{"formula": "Rh4PtB2", "sg": "Ima2, orthorhombic", "xc": "DFT-r2SCAN", "DOS(EF) [per eV per atom]": 0.99}
{"formula": "Bi2NiInO6", "sg": "Pc, monoclinic", "xc": "r2SCAN+U", "hole effective mass perpendicular to the ab plane [m_e]": 3.3, "hole mass along the b-axis [m_e]": 5.0, "mh* (∥ a) [m_e]": 11}
{"formula": "CaPtSn2", "sg": "Cmcm, orthorhombic", "xc": "DFT-r2SCAN", "color coordinate L*": 78, "colour parameter a*": -2, "CIELAB b*": 0.00, "CIELAB chroma": 2}
{"formula": "Co2Pt3Zn", "sg": "P4/mmm, tetragonal", "xc": "DFT-r2SCAN", "spontaneous magnetization [T]": 0.71, "electron spin polarisation at εF [%]": -51}
{"formula": "Na2BiScS4", "sg": "P2/m, monoclinic", "xc": "DFT-r2SCAN", "electron DOS effective mass [m_e]": 1.8, "effective conduction band density of states (300 K) [cm^-3]": 6.2e+19, "splitting between the lowest and second-lowest conduction bands [eV]": 0.28, "hole effective mass [m_e]": 0.91, "density-of-states mass md* for holes [m_e]": 1.8, "NV (300 K) [cm^-3]": 6.1e+19}
{"formula": "CaMg9Ni3", "sg": "C2/m", "xc": "DFT-r2SCAN", "reflectance (λ = 450 nm) [%]": 71, "reflectance (λ = 550 nm) [%]": 70, "reflectance (λ = 633 nm) [%]": 66, "reflectance (λ = 650 nm) [%]": 65}
{"formula": "Sr2BiSbO6", "sg": "P21/c", "xc": "DFT-r2SCAN", "electron effective mass me* along the b direction [m_e]": 0.40, "me* at 14° from c [m_e]": 0.49, "me* at 14° from the (100) plane normal [m_e]": 0.57}
{"formula": "KMnCrCl6", "sg": "P-31c, trigonal", "xc": "r2SCAN+U+rVV10", "formation energy from the elements [eV per atom]": -1.68}
{"formula": "weberite-type La3TaO7", "xc": "DFT-r2SCAN", "average QTAIM charge of La [e]": 2.16, "average QTAIM charge of Ta [e]": 3.01, "average QTAIM charge of O [e]": -1.35}
{"formula": "Pd8SbTe2", "sg": "C2/m, monoclinic", "xc": "DFT-r2SCAN", "density of states at the Fermi energy including spin-orbit interaction [per eV per atom]": 0.39}
{"formula": "Cs3KMo2S8", "sg": "P-3m1, trigonal", "xc": "r2SCAN+rVV10", "average volume per atom [A^3/atom]": 33.0}
{"formula": "Na2ScIrO6", "sg": "I4/m, tetragonal", "xc": "DFT-r2SCAN", "average volume per atom [A^3/atom]": 11.6}
{"formula": "V2Mo6Cr", "sg": "P-3m1, trigonal", "xc": "DFT-r2SCAN", "rigidity modulus [GPa]": 108, "Young modulus [GPa]": 283, "Poisson's ratio": 0.31, "crystallographic density Dx [g/cm3]": 9.20, "incompressibility K [GPa]": 255, "A^U": 0.39}
{"formula": "C13H12BrN3O4", "sg": "Cc, monoclinic", "xc": "r2SCAN+rVV10", "principal EFG component Vzz at the Br site [×10²¹ V/m²]": 74.6, "EFG asymmetry parameter η at the Br site": 0.07, "absolute value of eQV_zz/h at the bromine nucleus [MHz]": 557, "frequency of the uppermost Br NQR line [MHz]": 279}
{"formula": "PtAg3", "sg": "C2/m, monoclinic", "xc": "DFT-r2SCAN", "bulk resistivity times mean free path along the axis where the product is largest [×10⁻¹⁶ Ω m²]": 13.2}
{"formula": "C16H24Cl6N2Pt", "sg": "P-1, triclinic", "xc": "r2SCAN+rVV10", "average QTAIM charge of N [e]": -1.35, "average QTAIM charge of H [e]": 0.11, "average QTAIM charge of Pt [e]": 1.10, "average QTAIM charge of C [e]": 0.11, "average QTAIM charge of Cl [e]": -0.46}
{"formula": "Bi2O2(SO4)", "sg": "C2/c, monoclinic", "xc": "r2SCAN shifted to the HSE06 gap", "E_onset (direct absorption, α = 1/μm) [eV]": 4.45, "calculated E_onset − Eg [eV]": 0.41, "E_onset (direct absorption, α = 10/μm) [eV]": 4.75, "coefficient of direct absorption for 589 nm light [per μm]": 0.00, "photovoltaic efficiency limit of a 0.5 μm film from direct optical transitions [%]": 0.0}
{"formula": "Co2RuZnN", "sg": "P4/mmm, tetragonal", "xc": "DFT-r2SCAN", "N 2p orbital occupancy per atom": 4.2, "occupied N 2p band centre relative to EF [eV]": -7.47}
{"formula": "K4CeY3S8", "sg": "R-3m, rhombohedral", "xc": "r2SCAN+rVV10", "electron DOS effective mass [m_e]": 0.89, "effective conduction band density of states (300 K) [cm^-3]": 2.1e+19, "CB1–CB2 separation within the CBM spin channel [eV]": 0.00, "E_CBM(opposite spin) − E_CBM [eV]": 0.04, "density-of-states mass md* for holes [m_e]": 17, "NV (300 K) [cm^-3]": 1.8e+21}
{"formula": "Sr2Pt6Ge3", "sg": "P-62m, hexagonal", "xc": "DFT-r2SCAN", "interband part of Im ε(ω) at a photon energy of 0.5 eV": 58, "interband part of Im ε(ω) at a photon energy of 0.75 eV": 34, "interband part of Im ε(ω) at a photon energy of 1 eV": 35, "interband part of Im ε(ω) at a photon energy of 1.25 eV": 20, "interband part of Im ε(ω) at a photon energy of 1.5 eV": 17, "interband part of Im ε(ω) at a photon energy of 2 eV": 18}
{"formula": "TaW3Mo8", "sg": "Cmmm", "xc": "DFT-r2SCAN", "DOS(EF) [per eV per atom]": 0.46}
{"formula": "Fe2Pt2Cu3", "sg": "C2/m, monoclinic", "xc": "DFT-r2SCAN", "average volume per atom [A^3/atom]": 13.0}
{"formula": "LiLa2MnSe5", "sg": "Cmc21, orthorhombic", "xc": "DFT-r2SCAN", "energy above hull (E_hull) [meV atom⁻¹]": 4, "atomisation energy per atom [eV per atom]": 4.58, "crystallographic density Dx [g/cm3]": 5.70}
{"formula": "LiBaNpSe3", "sg": "Cmcm, orthorhombic", "xc": "r2SCAN+rVV10", "electron DOS effective mass [m_e]": 0.28, "effective conduction band density of states (300 K) [cm^-3]": 3.7e+18, "CB1–CB2 separation within the CBM spin channel [eV]": 0.63, "E_CBM(opposite spin) − E_CBM [eV]": 0.35, "hole effective mass [m_e]": 2.3, "density-of-states mass md* for holes [m_e]": 1.6}
{"formula": "Ta3Al2C", "sg": "P4132, cubic", "xc": "DFT-r2SCAN", "NN Ta–C separation [Å]": 2.21, "Al–Al nearest-neighbor distance [Å]": 2.61}
{"formula": "ABW-type CsAlSiO4", "xc": "DFT-r2SCAN", "O 2p orbital occupancy per atom": 5.2, "normalized first moment of the occupied O 2p projected density of states about the VBM [eV]": -2.25}
{"formula": "SrLaMg", "sg": "I4mm, tetragonal", "xc": "DFT-r2SCAN", "free-carrier plasma frequency [eV]": 1.85, "RMS Fermi velocity [×10⁵ m/s]": 2.41, "product of resistivity and mean free path [×10⁻¹⁶ Ω m²]": 37.2, "minimum unscreened plasma frequency [eV]": 0.57, "largest intraband plasma frequency [eV]": 2.23, "resistivity–mean free path product along the best axis [×10⁻¹⁶ Ω m²]": 25.8}
{"formula": "ZrPtIn5", "sg": "P4/mmm", "xc": "DFT-r2SCAN", "calculated bandgap energy [eV]": 0.00}
{"formula": "Ag2P2O7", "sg": "C2/c", "xc": "DFT-r2SCAN", "Pugh's ductility index (B/G)": 1.65, "longitudinal elastic wave velocity (vl) [km s⁻¹]": 4.15, "shear-wave speed cs [km s⁻¹]": 2.40, "Debye sound velocity vD [km s⁻¹]": 2.67, "T_Debye [K]": 334, "minimum phonon thermal conductivity [W/mK]": 0.88}
{"formula": "La3Si4", "sg": "Cmcm, orthorhombic", "xc": "DFT-r2SCAN", "ε1 at 633 nm": 3.3, "Im(ε) at 633 nm": 23}
{"formula": "Cs2Pb2(CO3)3", "sg": "I213, cubic", "xc": "DFT-r2SCAN", "principal EFG component Vzz at the Cs site [×10²¹ V/m²]": -5.43, "EFG asymmetry parameter η at the Cs site": 0.00, "absolute value of eQV_zz/h at the cesium nucleus [MHz]": 0.450, "frequency of the uppermost Cs NQR line [MHz]": 0.096, "principal EFG component Vzz at the Pb site [×10²¹ V/m²]": 2.54, "EFG asymmetry parameter η at the Pb site": 0.00}
{"formula": "C8H7NO2S", "sg": "P21/c", "xc": "r2SCAN+rVV10", "conduction-band effective mass [m_e]": 4.20}